Computed values

PBEsol+D3(BJ) gives rhombohedral ordered In0.5Ga0.5Te0.25S0.75 (space group R3m, No. 160) (remark: doubtful: it includes the strain energy of another functional's geometry) a formation energy of -0.45 eV atom⁻¹.

DFT-PBE predicts that the neutral O vacancy (site 3 of 5) in monoclinic ordered KTa0.5Nb0.5O3 (space group Pm, No. 6) (30-atom cell) (remark: doubtful) has a total magnetization of the cell of 0.417 μ_B and a largest atomic spin magnetic moment of 0.152 μ_B.